Simulation summary

Calculations on HfTi$_3$N$_4$ [Cmmm, orthorhombic] (+3% equibiaxial strain in (100)) with r²SCAN yield a unit cell dimension a of 5.995 Å, a b of 8.899 Å, a cell parameter along the c axis of 3.154 Å, a calculated density of 7.462 g/cc, a mean nearest-neighbour distance of 2.171 Å and a shortest Ti–neighbor distance in the first coordination shell of 2.155 Å.
With r²SCAN, we obtain for Ni3GeSi2 [Pm] (+1% uniaxial strain along [001]) a unit cell dimension a of 5.725 Å, a b of 3.095 Å, a cell parameter along the c axis of 8.069 Å, a calculated density of 7.083 g/cc, a mean nearest-neighbour distance of 2.328 Å and a shortest Ni–neighbor distance in the first coordination shell of 2.300 Å.
Calculations on Mg$_{10}$PdNi$_3$ [P6$_3$/mmc, hexagonal] with GGA-PBE yield a unit cell dimension a of 8.449 Å and a cell parameter along the c axis of 8.211 Å.
Calculations on Hg8S5Se3 [P3m1] (-0.8% uniaxial strain along [0001]) with GGA-PBEsol yield a unit cell dimension a of 4.239 Å, a cell parameter along the c axis of 27.47 Å, a calculated density of 7.774 g/cc, a mean nearest-neighbour distance of 2.567 Å, a shortest Hg–neighbor distance in the first coordination shell of 2.538 Å and a longest Hg–neighbour distance in the first coordination sphere of 2.660 Å.
Calculations on Sn3PtS8 [R-3m] (+1.6% biaxial strain in the (0001) plane) with GGA-PBEsol yield a unit cell dimension a of 7.424 Å, a cell parameter along the c axis of 17.43 Å, a calculated density of 4.837 g/cc, a mean nearest-neighbour distance of 2.467 Å, a shortest Pt–neighbor distance in the first coordination shell of 2.382 Å and a longest Pt–neighbour distance in the first coordination sphere of 2.382 Å.
With DFT-LDA, we obtain for TaSiC$_2$ [Pm, monoclinic] (-2% equibiaxial strain in (001)) a unit cell dimension a of 5.542 Å, a b of 3.119 Å, a cell parameter along the c axis of 13.36 Å, a calculated density of 8.382 g/cc, a mean nearest-neighbour distance of 1.910 Å and a shortest Si–neighbor distance in the first coordination shell of 1.839 Å.
With GGA-PBEsol, we obtain for FeRhPtAl [Pmmm, orthorhombic] (uniaxial strain ∥ [010]: +3%) a unit cell dimension a of 3.328 Å, a b of 4.115 Å, a cell parameter along the c axis of 3.979 Å, a calculated density of 11.61 g/cc, a mean nearest-neighbour distance of 2.594 Å and a shortest Pt–neighbor distance in the first coordination shell of 2.594 Å.
With GGA-PBEsol, we obtain for BaSnO3 [Imma] (+1.6% uniaxial strain along [001]) a unit cell dimension a of 5.814 Å, a b of 8.216 Å, a cell parameter along the c axis of 5.945 Å, a calculated density of 7.110 g/cc, a mean nearest-neighbour distance of 2.220 Å and a shortest Sn–neighbor distance in the first coordination shell of 2.060 Å. In the lab, unstrained BaSnO3 (Pm-3m) shows a density of 7.24 g/cm³.
Calculations on Cd$_4$Zn$_2$S$_3$Se$_3$ [P3m1, trigonal] with r²SCAN yield a unit cell dimension a of 4.124 Å, a cell parameter along the c axis of 20.48 Å, a calculated density of 5.028 g/cc and a mean nearest-neighbour distance of 2.485 Å.
Calculations on HfCo$_2$PdSi$_4$ [Pm, monoclinic] (-2.25% equibiaxial strain in (010)) with GGA-PBE yield a unit cell dimension a of 5.865 Å, a b of 3.097 Å, a cell parameter along the c axis of 6.276 Å, a calculated density of 7.720 g/cc, a mean nearest-neighbour distance of 2.373 Å and a shortest Si–neighbor distance in the first coordination shell of 2.272 Å.
Calculations on CdO [Fm-3m] (at 3 GPa) with GGA-PBEsol yield a unit cell dimension a of 4.656 Å, a calculated density of 8.450 g/cc, a mean nearest-neighbour distance of 2.328 Å, a shortest Cd–neighbor distance in the first coordination shell of 2.328 Å, a longest Cd–neighbour distance in the first coordination sphere of 2.328 Å and a volumetric strain of -1.927 %. Experiment gives CdO (Fm-3m) at ambient pressure a = 4.69 Å and a density of 8.15 g/cm³ (293 K, crystalline).
Calculations on K$_2$TaNbO$_6$ [Pm, monoclinic] (uniaxial strain ∥ [001]: +4.5%) with GGA-PBEsol yield a unit cell dimension a of 3.956 Å, a b of 3.951 Å, a cell parameter along the c axis of 8.347 Å, a calculated density of 5.703 g/cc, a mean nearest-neighbour distance of 2.088 Å and a shortest O–neighbor distance in the first coordination shell of 1.856 Å.